DFT results

| crystal | symmetry | case | functional | result |
|---|---|---|---|---|
| ordered CaCd<sub>0.5</sub>Zn<sub>0.5</sub>Se<sub>2</sub> | Amm2 | - | DFT-HSE06 | median ħω of optical transitions 6.189 eV |
| Cl<sub>3</sub>GeH<sub>4</sub>N | R3 | - | OFR2 | median ħω of optical transitions 7.418 eV |
| ordered PbS<sub>0.25</sub>Se<sub>0.5</sub>Te<sub>0.25</sub> | Cccm | - | DFT-r2SCAN | median ħω of optical transitions 2.753 eV; energy difference ΔE with respect to the I-4m2 ordered configuration -9.112 meV/atom |
| AgBGeO<sub>4</sub> | I-4 | - | SCAN | median ħω of optical transitions 10.68 eV |
| ordered CuCNTe<sub>0.5</sub>Se<sub>0.5</sub> | P3m1 | - | DFT-r2SCAN | median ħω of optical transitions 5.100 eV |
| HfS<sub>4</sub>Se<sub>6</sub>Sn<sub>4</sub> | P3m1 | (0001) biaxial strain, ε = +2% | r2SCAN+rVV10 | median ħω of optical transitions 4.749 eV; E<sub>strained</sub> − E<sub>unstrained</sub> 8.649 meV/atom; half-trace of the in-plane stress tensor (compression negative) 2.731 GPa |
| ordered Ca<sub>2</sub>AlGeAs<sub>0.5</sub>P<sub>0.5</sub> | Pm | keeping the Sr<sub>4</sub>Al<sub>2</sub>Ge<sub>2</sub>AsP lattice | DFT-r2SCAN | median ħω of optical transitions 2.618 eV |
| xenon | P6<sub>3</sub>/mmc | - | LAK | median ħω of optical transitions 10.58 eV |
| Pb2FeH6 | Fm-3m | - | optPBE-vdW | median ħω of optical transitions 4.564 eV |
| chalcopyrite magnesium silicon arsenide | I-42d | [100]–[001] shear strain: +2.25% | TASK | median ħω of optical transitions 5.465 eV |
| RbMgBiCl6 | P312 | at 4.5 GPa | DFT-PBEsol | median ħω of optical transitions 8.137 eV |
| yttrium(III) selenide | P-3m1 | [1-100]–[0001] shear strain: +2.25% | G0W0+BSE | median ħω of optical transitions 4.803 eV |